Computed values

| formula | functional | mean atomic volume [A^3/atom] |
|---|---|---|
| C15 Bi2Rb | LDA | 34.8 |